Calculated properties

In2Al3P5 (R3m) / HSE03 / calculated minimum direct band gap 2.271 eV
InGa5As6 (P3m1), -3% uniaxial strain along [0001] / PBEsol / strain energy per atom 8.654 meV per atom / applied uniaxial stress (σ > 0 for tension) -4.056 GPa
In2Ga3AlAs6 (Cm), +1.5% biaxial strain in the (001) plane, other dimensions held / PBEsol / mean nearest-neighbour distance 2.503 angstrom / shortest In–X distance (X in the first shell) 2.599 angstrom / longest In bond length in the first coordination shell 2.649 angstrom
Ba3Zr2TiO9 (P4/mmm) / PBEsol (remark: doubtful) / directionally averaged hole effective mass (harmonic mean) 1.304 m_0
KScSn2O6 (P4/mmm) / PBE / E_form -1.81 eV atom⁻¹
PbSn (P4/mmm) / r²SCAN+rVV10 / V/N 30.5 Å3/atom
Cr2C (P-31m) / PBE / mass density 6.518 g/cm3 / mean nearest-neighbour distance 1.952 angstrom / a-axis length 4.844 angstrom / unit-cell parameter c 4.363 angstrom / mean distance between the chromium site and the 3 closest atoms 1.953 angstrom
Nb8Ni2SiSb (P422) / RPBE / electronic density of states near the Fermi level (within about 0.4 eV) 0.875 states/eV per atom
Ni2AlSb (P4mm) / MACE-MPA-0 (machine-learned potential) / Hill-averaged shear modulus G_H 13.24 GPa / E_Hill 37.96 GPa / elastic constant C11 99.55 GPa / elastic constant C12 97.51 GPa / elastic constant C13 67.97 GPa / elastic constant C33 207.5 GPa
Zn2In2O5 (P6_3/mmc), +2% biaxial strain in the (0001) plane / MACE-MPA-0 (machine-learned potential) / strain energy per atom 8.786 meV per atom / average in-plane normal stress (+ tensile, − compressive) 4.983 GPa
Li4PbSe2I2 (P4/mmm), +2.4% uniaxial strain along [100] / PBE / unit-cell parameter c 11.41 angstrom / mass density 4.178 g/cm3 / mean nearest-neighbour distance 2.706 angstrom / shortest I–X distance (X in the first shell) 3.059 angstrom / longest I bond length in the first coordination shell 3.357 angstrom / avg. transverse strain ε_T -0.736 %
LaIrGe3 (I4mm) / MACE-MPA-0 (machine-learned potential) / wavenumber of the lowest-lying optical phonon at the Brillouin zone centre (negative if imaginary) 83.20 1/cm
CdHgS2 (R3m), on the lattice of MgHgS2 / GLLB-SC / calculated minimum direct band gap 1.036 eV
tetragonal PbTiO3 (P4mm), at 10 GPa / PBEsol / a-axis length 3.850 angstrom / mass density 8.697 g/cm3 / mean nearest-neighbour distance 2.020 angstrom / shortest Pb–X distance (X in the first shell) 2.575 angstrom / longest Pb bond length in the first coordination shell 2.729 angstrom [expt.: PbTiO3 (tetragonal perovskite, P4mm) at ambient pressure: a = 3.902, c = 4.156 Å (single crystal, 298 K, neutron diffraction), density = 7.97 g/cm³]
InGa2BAs4 (P3m1) / PET-OMat-S (machine-learned potential) / elastic constant C44 29.88 GPa / ν (Hill average) 0.279 / empirically estimated Vickers hardness 4.967 GPa / longitudinal acoustic velocity (polycrystalline average) 4.555 km/s / speed of sound (shear waves, polycrystal) 2.520 km/s / θ_D^el 295.5 K
Sr2NbZrO6 (P4/mmm) / PBE / V/N 14.0 Å3/atom
ReTcB4 (C2/m), +1.5% biaxial strain in the (001) plane / PBEsol / V/N 9.1 Å3/atom
Y2TiCoO6 (Fm-3m) / PBEsol / E_form -2.72 eV atom⁻¹
Cd2SSe (Cm), +1.5% shear strain between [100] and [010] / GLLB-SC / directionally averaged hole effective mass (harmonic mean) 0.382 m_0
NaLiClBr (R3m), -1.5% uniaxial strain along [0001] / PBE / V/N 21.9 Å3/atom
MnPdCoPt5 (Pmm2), on the lattice of MnPdCoNi5 / PBEsol / total magnetic moment per atom 0.45 μ_B/atom
Ni3Pb2 (R-3m) / EAM (force field) (remark: without LO-TO splitting) / top zone-centre optical mode 229 1/cm
Mn2As (P4/nmm), -1.2% uniaxial strain along [110] / LDA / total magnetic moment per atom 1.66 μ_B/atom
cubic perovskite cesium cadmium fluoride / PET-MAD-S 1.6 (machine-learned potential) / V/N 17.9 Å3/atom